Within r²SCAN, Cs4B9S9 [P-1] is found to have a static εr of 6.